Simulation summary

1. the gas-phase ion-pair formation e⁻ + VH3 → VH2⁺ (rearranged) + H⁻ + e⁻: CCSD(T)//ωB97X-D3(BJ) (remark: not checked against measurements) thermochemical threshold at 0 K 8.45 eV
2. the gas-phase reaction SiMe2 → SiMe + Me: a collision-limit estimate on PBE0-D3(BJ) (remark: not checked against measurements) upper bound on log10(k∞/s⁻¹) at 200 °C -15.8, upper bound on log10(k∞/s⁻¹) at 300 °C -10.0, upper bound on log10(k∞/s⁻¹) at 400 °C -5.9
3. pristine TiN(100), MoCl5 adsorbed on a full inhibitor layer of 3-hexyne (bound by hexyne → C6H9* + ½ H2; 2.8 per nm²), less one molecule per cell,, surface cell area 1.78 nm²: transition-state theory on r²SCAN+rVV10 (remark: not checked against measurements; its electronic state is in doubt; with estimated vibrations) Arrhenius activation energy of molecular desorption at 400 °C 5.27 eV, log10 of the pre-exponential for desorption of the adsorbed molecule without reaction, in s⁻¹, at 400 °C 19.3, log10[k_des,mol (s⁻¹)] at 250 °C -31.6, log10[k_des,mol (s⁻¹)] at 400 °C -20.2, log10[k_des,mol (s⁻¹)] at 550 °C -13.0
4. pristine NiAl(110), surface Al atom (bonded to 6 Ni and 3 Al, and to Cl of the adsorbate; 0.1 Å above the adsorbate-free surface's top heavy atom; one of 4 alike) beside intact adsorbed SnCl4, coverage 1.08 × 10¹⁴ cm⁻²: RPBE ΔSCF on r²SCAN+rVV10 geometries (remark: its lab check passed, but had no case like this; partly dissociated, with a bond stretched by over 18%; at best metastable, as a reacted form is lower) Al 2p3/2 core-level shift with respect to the substrate line 0.32 eV
5. Si(001) surface with a 2×1 surface unit cell and H termination, reaction GeCl4(g) + H* → GeCl3* + HCl(g) (exchange with a surface group; the two bonds swap partners) at a surface Si atom, 2.36 nm² supercell: transition-state theory on rev-vdW-DF2//r²SCAN+rVV10 (remark: not checked against measurements) log10 r (r in s⁻¹ per free site), from the gas phase at 1 Torr and 400 °C -6.1, log10 r (r in s⁻¹ per free site), from the gas phase at 1 Torr and 600 °C -4.0, log10 r (r in s⁻¹ per free site), from the gas phase at 1 Torr and 800 °C -2.6, log10 r (r in s⁻¹ per free site), from the gas phase at 1 Torr and 1000 °C -1.6, lg(k/s⁻¹), adsorbed state → TS, at 400 °C 2.9, lg(k/s⁻¹), adsorbed state → TS, at 600 °C 5.3
6. zinc-blende AlAs (space group F-43m), Zn on Al's site, charge -1, no free-carrier scattering, 1e20 defects/cm³: PBEsol (partly with r²SCAN force constants) + T-matrix and Boltzmann transport (remark: the same calculation in r2SCAN missed its lab check on dopants that give free carriers; the defect's scattering is probably a little low) lattice thermal conductivity reduction at room temperature 40 %, increase in thermal resistivity at room temperature 9.4 m K/kW
7. Al3Ti (space group I4/mmm), interstitial F, D022 structure: r²SCAN + defect scattering theory (remark: not checked against measurements) direction-averaged residual resistivity per atomic percent in the dilute limit 17.8 μΩ cm per at.%, dρ_0,a/dc (c → 0) 17.1 μΩ cm per at.%, dilute-limit defect resistivity per at.% for current along c 19.3 μΩ cm per at.%
8. HF attack on cluster-modeled low-k organosilicate (Si(CH₃)₂(OH)-CH₃) in water with Si-C bond rupture, explicit solvation by 3 further H2O, 1 mol dm⁻³ etchant, direct mechanism involving no adduct, as an alternative to the lowest route found: PBE0-D3(BJ)/SMD//B3LYP-D4 (remark: this method missed its lab check) activation free energy at 25 °C (largest rise from the reactants or any earlier minimum) 179.3 kJ/mol
9. atomic F coadsorbed with 15.7 preadsorbed Si atoms per nm² on Ru(0001), supercell area of 1.02 nm²: rev-vdW-DF2 (remark: the layer is metastable) total net Bader charge summed over the adsorbate atoms -0.87 e, ΔΦ (after minus before adsorption) 0.09 eV, ω_max of the adsorbate (harmonic) 623 cm⁻¹
10. acidic Si–O hydrolysis (cluster: SiF₃-OSi(OH)F₂, model for: SiO₂, etchant: aq. H₃O⁺), extra explicit H2O: 3, etchant: 1 M, path: second alternative to the lowest found, mechanism: associative: ωB97M-V/C-PCM//B3LYP-D4 (remark: this method missed its lab check; probably too high, as the hydronium must stay beside the bond) activation free energy at 25 °C (largest rise from the reactants or any earlier minimum) 95.5 kJ/mol
11. amorphous InZnO_x (In/Zn = 1/5), O atom (bonded to 1 In and 3 Zn; 2.47 Å from the defect) at interstitial H (charge +1; as a hydroxyl; nearest metals Zn at 2.4 Å, Zn at 2.4 Å, Zn at 2.6 Å, Zn at 2.7 Å and Zn at 2.7 Å): HSE06 on r²SCAN geometries (remark: such values missed their lab check; a learned potential made the glass) ¹⁷O quadrupolar coupling constant C_Q 3.09 MHz
12. bare Rh(111), intact adsorbed CF3, coverage 1.01 per nm²: r²SCAN on r²SCAN+rVV10 geometries work function with the adsorbate present 5.59 eV